Q: What does rev-vdW-DF2//r²SCAN+rVV10 give for the reaction AlCl3 → AlCl2* + Cl* on bare Ru(0001) (1.01 nm² cell) (remark: not checked against measurements)?
A: The reaction energy (from the separated reactants to the adsorbed products) is -2.56 eV.

Q: What does rev-vdW-DF2 on r²SCAN+rVV10 geometries give for the reaction Si-O + HF → Si-F + H-O of one molecule with one Si-O bond in 7 at.% F-doped silica glass (SiOF) modeled as Si36F8O68 (lowest obtained in a survey of bonds of the same type) (remark: the same calculation in r2SCAN+rVV10 missed its lab check on reaction energies; the glass is a bond-switching model)?
A: The reaction energy (from the free gas and the empty glass, negative if favourable) is -0.61 eV.

Task: estimate the RPBE//rev-vdW-DF2 result for the surface reaction MoOCl3(ads) + AlH3(ads) → AlH3Cl(ads) + MoOCl2(ads) on Mo(110) (remark: this method puts whole depositions too far uphill; a bond is so stretched that an adsorbate may be little more than its pieces).
Answer: reaction energy (each species adsorbed separately) -0.33 eV

Task: estimate the rev-vdW-DF2//r²SCAN+rVV10 result for the reaction WF6 → WF5* + F* at a full inhibitor layer of aniline (bound by aniline → C6H6N* + ½ H2; 4.5 per nm²), less one molecule per cell, on bare TiN(100) (1.78 nm² cell) (remark: not checked against measurements).
Answer: reaction energy (from the separated reactants to the adsorbed products) -2.89 eV

Task: estimate the r²SCAN+rVV10 result for the reaction O-H* + Hf(NMe2)4 → O-Hf(NMe2)3* + HNMe2 (Hf(NMe2)4 = tetrakis(dimethylamido)hafnium) on hydroxylated m-ZrO2(-111) surface (4.5 bridging OH/nm²) (surface cell area 1.33 nm²) (remark: not checked against measurements; the gaseous product is hardly bound there).
Answer: reaction energy (from the separated reactants to the adsorbed products) -3.23 eV

Task: estimate the rev-vdW-DF2//r²SCAN+rVV10 result for the reaction O-[C3H9Si]* + Ru(acac)3 → O-Ru(acac)2* + [C3H9Si]acac (Ru(acac)3 = tris(acetylacetonato)ruthenium) at a full inhibitor layer of (dimethylamino)trimethylsilane (bound by SiMe3(NMe2) + H* → SiC3H9* + C2H7N; 2.8 per nm²), less one molecule per cell, on amorphous SiO2 with 4.1 OH per nm² (1.45 nm² cell) (remark: not checked against measurements; one patch of a glass that a learned potential made; the slab has a lower form).
Answer: reaction energy (from the separated reactants to the adsorbed products) 1.00 eV and reaction energy (from the separated reactants to the separated products) 1.87 eV

Task: estimate the r²SCAN+rVV10//rev-vdW-DF2 result for the reaction Ir(acac)* + H* → Ir* + Hacac* on Ir(211) (Hacac: acetylacetone (enol), acac: acetylacetonate) (remark: this method puts whole depositions too far uphill).
Answer: reaction energy (each species adsorbed separately) 0.55 eV

Task: estimate the RPBE//rev-vdW-DF2 result for the H2O + I → HI + OH reaction with all species adsorbed on Co(0001) (remark: not checked against measurements).
Answer: reaction energy (each species adsorbed separately) 1.59 eV

Task: estimate the rev-vdW-DF2//r²SCAN+rVV10 result for the reaction [C4H4N]* + Hf(NMe2)4 → NMe2* + [C4H4N]Hf(NMe2)3 (Hf(NMe2)4 = tetrakis(dimethylamido)hafnium) at a full inhibitor layer of pyrrole (bound by pyrrole + OH* → C4H4N* + H2O; 3.3 per nm²) on amorphous HfO2 surface with an OH density of 6.7 nm⁻² (surface cell area 1.19 nm²) (remark: not checked against measurements; in the adsorbed product the ligand only bridges to the surface; one patch of a glass that a learned potential made; other bonds change too).
Answer: reaction energy (from the separated reactants to the adsorbed products) -0.28 eV

Task: estimate the RPBE//rev-vdW-DF2 result for the surface reaction H2O_ad → OH_ad + H_ad on Al-terminated RuAl(100) in the presence of 20.5 coadsorbed O per nm² (supercell area of 1.07 nm²) (remark: not checked against measurements; the surface itself rearranges; an adsorbed state may be short-lived; the layer rearranges into a higher form than its reference, and a lower one may exist; the layer has a lower arrangement that the search missed; may include a further rebuilding of the surface).
Answer: reaction energy (each species adsorbed separately) -1.68 eV

Q: What does rev-vdW-DF2//r²SCAN+rVV10 give for the reaction O-H* + Ru(tmm)(CO)3 → O-Ru(CO)3(tmm·H)* (Ru(tmm)(CO)3 = tricarbonyl(trimethylenemethane)ruthenium) at a full inhibitor layer of butanethiol (bound by BuSH + OH* → C4H9S* + H2O; 2.7 per nm²) on amorphous TiO2 with 4.1 OH per nm² (1.46 nm² cell) (remark: not checked against measurements; a surface atom is drawn up, over an unknown barrier; one patch of a glass that a learned potential made)?
A: The reaction energy (from the separated reactants to the adsorbed products) is -0.27 eV.

Q: What does RPBE//rev-vdW-DF2 give for the reaction Co(CH3CH(CH2)CH3)Cl* + H* → CoCl* + CH3CH(CH3)CH3* on Al/Co-terminated CoAl(110) (remark: this method puts whole depositions too far uphill; the program warned about an electronic state)?
A: The reaction energy (each species adsorbed separately) is -0.89 eV.

Q: What does r²SCAN+rVV10//rev-vdW-DF2 give for the reaction SiN(CH3)2* → N(CH3)2* + Si* on Si/Ti-terminated C54-TiSi2(131) (axes a < b < c) (remark: not checked against measurements)?
A: The reaction energy (each species adsorbed separately) is 0.14 eV.

Task: estimate the rev-vdW-DF2//r²SCAN+rVV10 result for the reaction HfCp2Me2 → Hf(C5H5)2Me* + Me* (HfCp2Me2 = bis(cyclopentadienyl)dimethylhafnium) at a full inhibitor layer of aniline (bound by aniline → C6H6N* + ½ H2; 2.0 per nm²) on clean tungsten (110) surface (surface cell area 1.48 nm²) (remark: not checked against measurements).
Answer: reaction energy (from the separated reactants to the adsorbed products) 0.19 eV

Task: estimate the r²SCAN+rVV10 result for the reaction O-H* + HfCp2Me2 → O-Hf(C5H5)Me2* + CpH (HfCp2Me2 = bis(cyclopentadienyl)dimethylhafnium) on amorphous MoO3 with 4.1 × 10¹⁴ OH/cm² (model of Mo native oxide) (surface cell area 1.46 nm²) (remark: not checked against measurements; one patch of a glass that a learned potential made).
Answer: reaction energy (from the separated reactants to the separated products) -0.67 eV

Q: What does HSE06-D3(BJ)//r²SCAN+rVV10 give for the etch step COF2(g) → COF (on 1 N and 1 Si) + F (on 1 Si) (COF2 breaking its C-F bond) on bare (0001) surface of β-Si3N4 (cell area 1.50 nm²) (remark: not checked against measurements; the surface is metastable, as it has a lower form)?
A: The reaction energy (from the separated reactants to the product) is -6.12 eV.

Task: estimate the RPBE//rev-vdW-DF2 result for the reaction MoHCp2* → MoH(Cp)* + (Cp)* on Mo/N-terminated β-Mo2N(001) (remark: this method puts whole depositions too far uphill).
Answer: reaction energy (each species adsorbed separately) -0.58 eV

Task: estimate the r²SCAN+rVV10//rev-vdW-DF2 result for bond scission in SiHBr3* yielding SiBr3* + H* on hexagonal MoSi2(10-11) terminated by Si atoms (remark: not checked against measurements; the surface itself rearranges).
Answer: reaction energy (each species adsorbed separately) -0.96 eV

Q: What does r²SCAN+rVV10//rev-vdW-DF2 give for N2* → 2 N* on Cu(111) (remark: not checked against measurements)?
A: The reaction energy (each species adsorbed separately) is 2.29 eV.

Task: estimate the r²SCAN on r²SCAN+rVV10 geometries result for the reaction Al-O + H2O → Al-OH + H-O of one molecule with one Al-O bond in amorphous Zr2Al2O7 network (lowest obtained in a survey of bonds of the same type) (remark: the same calculation in r2SCAN+rVV10 missed its lab check on reaction energies; a learned potential made the glass; the search is unsure in glasses with a metal; the attacked bond doesn't fully break).
Answer: reaction energy (from the free gas and the empty glass, negative if favourable) -0.60 eV

Q: What does rev-vdW-DF2 give for the formation of 2 nitrogen adatoms from adsorbed N2 on silicon-terminated PtSi(011) in the b < a < c cell setting (remark: not checked against measurements; the surface itself rearranges)?
A: The reaction energy (each species adsorbed separately) is 1.52 eV.

Task: estimate the RPBE//rev-vdW-DF2 result for the reaction Ni(EtCp)* + O* → Ni* + cyclo[C(CH2CH3)(O)CHCHCHCH]* on Ni(111) (remark: this method puts whole depositions too far uphill).
Answer: reaction energy (each species adsorbed separately) 1.81 eV

Q: What does optB88-vdW//rev-vdW-DF2 give for the reaction SiF* + H* → HF* + Si* on Si-terminated Mo5Si3(110) (remark: not checked against measurements)?
A: The reaction energy (each species adsorbed separately) is 2.07 eV.

Task: estimate the RPBE//r²SCAN+rVV10 result for the reaction B (second layer) + Ge (top layer) → B (top layer) + Ge (second layer) (direct exchange between the top two layers; the two bonded atoms swap places directly, with no adatom or vacancy to help) on 2×1-reconstructed clean Ge(001) (2.56 nm² supercell) (remark: not checked against measurements; a bare dimer is flat rather than buckled in some state).
Answer: reaction energy 0.33 eV and reaction energy (to the product, at the best site found) 0.18 eV

Q: What does RPBE//r²SCAN+rVV10 give for the reaction GaCl3(g) → GaCl2* + Cl* (dissociative adsorption) at the two atoms of one dimer (bare Si and bare Si) on otherwise H-covered Si(001)-2×1 (2.36 nm² cell) (remark: not checked against measurements)?
A: The reaction energy (from the separated reactants to the product) is -2.00 eV.

Task: estimate the r²SCAN+rVV10 result for the reaction Si-O + H2O → Si-OH + H-O of one molecule with one Si-O bond in organosilicate glass (SiCOH) with two methyl groups to three Si (modelled as Si27C18O45H54) (at one 1.61 Å bond picked for a low transition state, with the attacked Si bonded to 4 O, and the leaving O to 2 Si at an angle of 133° to the bond) (remark: this method missed its lab check on reaction energies; the glass is a bond-switching model).
Answer: reaction energy (from the free gas and the empty glass, negative if favourable) -0.18 eV

Task: estimate the optB88-vdW//r²SCAN+rVV10 result for the reaction BuCCH → C6H9* + H* (by C-H scission; BuCCH = 1-hexyne) on amorphous Al2O3 surface with an OH density of 7.2 nm⁻² (surface cell area 1.11 nm²) (remark: not checked against measurements; one patch of a glass that a learned potential made; the slab has a lower form).
Answer: reaction energy (from the separated reactants to the adsorbed products) -0.32 eV

Q: What does rev-vdW-DF2 give for the reaction Al(C2H5)I* → AlI* + C2H5* on Al-terminated Al3Ti(110) (remark: this method puts whole depositions too far uphill)?
A: The reaction energy (each species adsorbed separately) is 0.48 eV.

Q: What does rev-vdW-DF2 give for CHCCHCHCC* decomposition to CHCCH* + CHCC* on an Si-terminated IrSi(011) slab with axes labelled so that b < a < c (remark: not checked against measurements)?
A: The reaction energy (each species adsorbed separately) is 0.77 eV.

Q: What does r²SCAN+rVV10 give for the reaction [C2H5O]* + Hf(NMe2)4 → NMe2* + [C2H5O]Hf(NMe2)3 (Hf(NMe2)4 = tetrakis(dimethylamido)hafnium) at a full inhibitor layer of ethanol (bound by EtOH + OH* → C2H5O* + H2O; 5.6 per nm²), less one molecule per cell, on Cu2O(100) surface bearing 5.6 bridging OH groups per nm², representing the native oxide of copper (surface cell area 1.43 nm²) (remark: not checked against measurements; in the adsorbed product the ligand only bridges to the surface; other bonds change too)?
A: The reaction energy (from the separated reactants to the adsorbed products) is 0.73 eV.

Q: What does RPBE//rev-vdW-DF2 give for loss of one H atom from adsorbed CH2CNH to the surface, forming CH2CN* and H*, on Si-terminated CoSi2(111) (remark: not checked against measurements)?
A: The reaction energy (each species adsorbed separately) is 0.58 eV.

Q: What does HSE06-D3(BJ)//r²SCAN+rVV10 with a ωB97M-V cluster correction give for the etch step (*Si)SiF3 + *Ge-F → *Si + *Ge + SiF4(g) (SiF4 leaving, with a neighbour's F; once the site has reacted with 2 F2) on Si0.5Ge0.5(100)-2×1 capped with one F per dimer atom (starting bonds around one Si of the site, in Å: r(Si–F) = 1.56, 1.59 and 1.60, r(Si–Si) = 2.34, lateral cell area 1.22 nm²) (remark: r2SCAN+rVV10 missed its lab check on desorption; one random arrangement of the alloy)?
A: The reaction energy (to the separated products) is 0.33 eV and the desorption energy of the gaseous product is 0.36 eV.